Calculated properties

Crystal	Space group	System	Functional	Remark	Result
disilicon dinitride oxide	-	primary O recoil, sinoite (c < b < a), bonded to 2 Si, 200-atom model, 0 K, kick ~3° from [010], 74° from aiming at a bonded neighbour, trajectory line 1.6 Å from the Si atom 0.4 Å ahead, 18.8 eV knock-on, one trajectory	r2SCAN molecular dynamics	-	distance of the struck atom from its site (at 312.31 fs) 5.52 Å
gaseous Fe(dmbd)	-	name: (2,3-dimethylbutadiene)iron	G0W0@ωB97X-D3(BJ)//ωB97X-D3(BJ)	not checked against measurements	binding energy of occupied level 31 (counted from the highest, with levels of like energy grouped) 25.6 eV
4H-silicon carbide	-	Rh substituting for C (Rh_{C}), polytype 4H, site C(k), defect charge -1, Rh off-site after relaxation, defect density 1e20 cm^-3, scattering by free carriers excluded	r2SCAN + T-matrix and Boltzmann transport	this method missed its lab check on dopants that give free carriers	mean phonon-defect scattering rate from the mass change alone (2 THz) 0.94 ns⁻¹; mean phonon-defect scattering rate from the mass change alone (3 THz) 6.9 ns⁻¹; mean phonon-defect scattering rate from the mass change alone (4 THz) 43 ns⁻¹; mean phonon-defect scattering rate from the mass change alone (6 THz) 370 ns⁻¹; mean phonon-defect scattering rate from the mass change alone (8 THz) 89 ns⁻¹; mean phonon-defect scattering rate from the mass change alone (12 THz) 74 ns⁻¹
single W adatom on the Mo(110) surface whose outermost layer is one-quarter Ag	-	-	transition-state theory on r2SCAN+rVV10	not checked against measurements; the adatom is metastable, as it's lower once it enters or rearranges the surface; the added element's arrangement is assumed; the prefactor is assumed, and may be tenfold off	rate per path of exchange with a surface atom (25 °C) 1.6e-17 s⁻¹; rate per path of exchange with a surface atom (100 °C) 1.2e-11 s⁻¹; rate per path of exchange with a surface atom (250 °C) 5.8e-05 s⁻¹; rate per path of exchange with a surface atom (400 °C) 0.29 s⁻¹
N₂H₄(ad) → 2 NH₂(ad) on Ir(111) (PF₃ precoverage: 2.9 nm⁻²)	-	supercell area of 1.03 nm²	rev-vdW-DF2	this method missed its lab check on clean surfaces' barriers; the barrier may be too low, as DFT didn't follow the whole path; any barrier to entering the layer is left out	energy of the transition state relative to the gas-phase reactant -1.49 eV
HBr on a tetragonal MoSi₂(110) surface terminated by both Mo and Si atoms	-	-	detailed balance with unit sticking on optB88-vdW//rev-vdW-DF2	the same calculation in rev-vdW-DF2 missed its lab check on binding energies	log10 of the desorption rate constant in s⁻¹ (200 °C) 8.6; log10 of the desorption rate constant in s⁻¹ (300 °C) 9.6; log10 of the desorption rate constant in s⁻¹ (400 °C) 10.2
reaction CNH2* → NH2* + C* on Al/Cu-terminated η2-CuAl(001) (axes b < c < a)	-	-	harmonic transition-state theory on r2SCAN+rVV10//rev-vdW-DF2	the same calculation in rev-vdW-DF2 missed its lab check on barriers	log10 of the forward rate constant in s⁻¹ (200 °C) 5.8; log10 of the forward rate constant in s⁻¹ (300 °C) 7.2; log10 of the forward rate constant in s⁻¹ (400 °C) 8.2; log10 of the backward rate constant in s⁻¹ (300 °C, per site at unit coverages) -0.5
(101)-oriented alpha-cristobalite SiO₂ with 4.9 Q3 Si-OH surface sites per nm²	-	band of the O-H stretch of weakly hydrogen-bonded OH bonded to Si (one mode per cell) at the reacting site after the step O-HfCl3* + MeNH2 → O-HfCl2(NHMe)* + HCl (earlier: HfCl4 binds at O-H and loses Cl as HCl), 1.6 nm² surface cell	rev-vdW-DF2	such values missed their lab check in r2SCAN+rVV10; the product may have lower forms	harmonic wavenumber 3664 cm-1
the gas-phase dissociative ionization e⁻ + Fe(CO)3(py) → Fe(CO)3⁺ + pyridine + 2 e⁻	-	py: pyridine	r2SCAN-D4//ωB97X-D3(BJ)	not checked against measurements	thermochemical threshold energy at 0 K 9.36 eV
α-alumina	R3̄c	Mg–N complex (Mg_{Al}–N_{O}), charge +2, atom: O with 1 N at 1.50 Å, 2 Al at 1.91 to 2.01 Å and 1 Mg at 2.07 Å, 1.5 Å from the defect	r2SCAN ΔSCF	such values missed their lab check	core-level O 1s binding-energy shift (relative to the perfect crystal) 3.00 eV; initial-state part of the O 1s shift (relative to the perfect crystal) 3.49 eV; final-state (screening) part of the O 1s shift (relative to the perfect crystal) -0.49 eV
baddeleyite (zirconia)	-	Ge–Mg complex (Ge_{Zr}–Mg_{Zr}), energetically preferred configuration in each charge state	DD-r2SCAN	not checked against measurements	lowest principal value of the elastic dipole (positive if it expands the crystal) (charge -2, Fermi level at the valence band top) -16.6 eV; middle principal value of the elastic dipole (positive if it expands the crystal) (charge -2, Fermi level at the valence band top) -1.0 eV; highest principal value of the elastic dipole (positive if it expands the crystal) (charge -2, Fermi level at the valence band top) 3.9 eV
amorphous indium gallium oxide with an atomic In:Ga ratio of 1:1	-	In atom (neighbours O at 2.06, 2.10, 2.16 and 2.21 Å; H at 1.80 Å; nearest metal Ga at 3.14 Å; 1.8 Å from the defect) at an O vacancy holding two H (charge 0; as two H on metals; the missing O was bonded to 3 In and 1 Ga; nearest metals In at 1.9 Å, In at 2.1 Å, Ga at 2.4 Å, In at 2.5 Å and In at 3.9 Å)	HSE06 ΔSCF on r2SCAN geometries	not checked against measurements; a learned potential made the glass	core-level In 3d binding-energy shift (relative to its element's mean in the defect-free film) -0.20 eV
amorphous gallium zinc oxide with an atomic Ga:Zn ratio of 2:1	-	O atom (bonded to 3 Ga at 1.87 to 1.91 Å), defect-free quenched configuration #6	r2SCAN with semicore states	such values missed their lab check; a learned potential made the glass	quadrupole coupling C_Q of ¹⁷O 4.97 MHz
rutile-phase GeO₂ (space group P42/mnm) with 1.04% of the O atoms replaced by H (7.5×10²⁰ cm⁻³)	-	periodic charge-neutral doping, pristine r2SCAN lattice constants, SOC not included	LAK on r2SCAN geometries	the same calculation in HSE06 missed its lab check	calculated change in the band gap on doping (between the host-like band edges) 0.122 eV
regular Hf–O bond near the HfO₂/Si(001) interface	-	1.7 Å into the amorphous HfO2 from interface 1, the upper (001) face of Si against HfO2, total charge 0, reaction: Hf-O + NH3 → Hf-NH2 + H-O	HSE06 + transition-state theory with a kT/h prefactor	one path at one site in one model; the bonds that change differ from those named; not checked against measurements	log10 of the zero-point-corrected forward rate per second (at 125 °C) -5.5; log10 of the zero-point-corrected forward rate per second (at 400 °C) 2.3; log10 of the zero-point-corrected reverse rate per second (at 125 °C) 7.9; log10 of the zero-point-corrected reverse rate per second (at 400 °C) 10.2
gas-phase abstraction Sc(MeCp)3 + OH → Sc(cyclo[C(CH2)CHCHCHCH])(MeCp)2 + H2O	-	-	ωB97X-D3(BJ)	-	C-H distance (reacting bond in the first reactant) 1.10 Å; C-H Mayer bond order (reacting bond in the first reactant) 0.96; Hirshfeld charge on the Sc in the first reactant 0.42 e; Hirshfeld charge on the C at the reaction site in the first reactant -0.11 e
single Pd atom adsorbed on Hf(0001)	-	-	transition-state theory on RPBE with PBEsol's prefactor	the same calculation in r2SCAN+rVV10 missed its lab check on barriers; the slab's magnetism may be an artefact	rate per path of hopping in the easiest direction (25 °C) 8.9e+07 s⁻¹; rate per path of hopping in the easiest direction (100 °C) 6.8e+08 s⁻¹; rate per path of hopping in the easiest direction (250 °C) 7e+09 s⁻¹; rate per path of hopping in the easiest direction (400 °C) 2.5e+10 s⁻¹
gas-phase oxidative addition Rh(hfac)(CO) + N2H4 → Rh(hfac)(NH2)2(CO)	-	hfac: hexafluoroacetylacetonate	transition-state theory with Eckart tunneling on PBE0-D3(BJ)//ωB97X-D3(BJ)	the same calculation in ωB97M-V missed its lab check on rates; spin-contaminated; may be far slower at low pressure; the pair may be trapped as a complex	log10 of the rate constant in cm³ molecule⁻¹ s⁻¹ (100 °C, high-pressure limit) -17.9; log10 of the rate constant in cm³ molecule⁻¹ s⁻¹ (200 °C, high-pressure limit) -17.2; log10 of the rate constant in cm³ molecule⁻¹ s⁻¹ (300 °C, high-pressure limit) -16.7; log10 of the rate constant in cm³ molecule⁻¹ s⁻¹ (400 °C, high-pressure limit) -16.3
amorphous InGaZnO4 (cooled at 3 K/ps)	-	O atom (bonded to 1 In, 1 Ga and 1 Zn; 2.60 Å from the defect) at an O vacancy with one H 3.7 Å away (charge -1; as H on metal; the missing O was bonded to 1 In, 1 Ga and 2 Zn; the metals nearest to the vacant site are Ga at 1.2 Å, Ga at 1.7 Å, Ga at 2.8 Å, Zn at 3.0 Å and In at 3.3 Å)	HSE06 on r2SCAN geometries	such values missed their lab check; a learned potential made the glass; it may ionize in a larger cell; metals trap two of the electrons, and in HSE06 such forms are almost never as stable as charge +1; the sign means little, as η is near 1	quadrupole coupling C_Q of ¹⁷O 4.80 MHz
gas-phase ligand exchange between Si(CH₃)₂(OCH₃)₂ and Al(CH₃)₃ to form Si(CH₃)₃(OCH₃) and Al(CH₃O)(CH₃)₂	-	-	PW6B95-D3(BJ)//ωB97X-D3(BJ)	not checked against measurements	reaction enthalpy at 298 K -27.0 kJ/mol
Ru(acac)2(CO)₂* → Ru(acac)2(CO)* + CO* on B-modified Ru(0001) (B coverage 23.9 nm⁻²)	-	1.59 nm² cell, acac: acetylacetonate	harmonic transition-state theory on rev-vdW-DF2	this method missed its lab check on clean surfaces' barriers; the surface itself rearranges; the barrier may be too high, as the path starts above the reactants' lowest state; the saddle has no imaginary mode on a rigid slab; the search may have missed a lower arrangement of the layer; may be too fast, as any rise to the separated fragments isn't counted	log10 of the forward rate constant in s⁻¹ (200 °C) 1.4; log10 of the forward rate constant in s⁻¹ (300 °C) 3.5; log10 of the forward rate constant in s⁻¹ (400 °C) 4.9
extra nickel atom in amorphous SiOₓ where x = 1.75	-	net charge 0, mean of per-cell minimum-energy sites	HSE06 on r2SCAN geometries	not checked against measurements; the glass is a bond-switching model	solution energy (against a free Ni atom) -1.39 eV
structurally distorted (100)-oriented cubic TaN with a bare surface	-	C atom (bonded to 2 F and C, and to Ta of the surface; C-F 1.37 to 1.47 Å, C-C 1.51 Å, C-surface Ta 2.28 Å) of intact adsorbed hexafluorobutadiene, surface coverage 0.65 nm⁻²	RPBE ΔSCF on r2SCAN+rVV10 geometries	its lab check passed, but had no case like this; the thin slab distorts; the surface is metastable, as it has a lower form; the slab is probably too thin, so it may be 0.4 eV off; at best metastable, as a reacted form is lower	core-level C 1s binding energy (from the Fermi level, calibrated to one measured line) 288.10 eV
rhombohedral lanthanum aluminate	R3̄c	H in an interstitial position (Hᵢ), μ_tot(q = 0) = 1 μB, μ_tot(q = -1) = 0 μB	DD-r2SCAN	one charge is never the lowest (negative U); one vibration describes it poorly; such barriers missed their lab check, and real ones can be far lower	Marcus capture barrier (electron capture at charge 0) 0.08 eV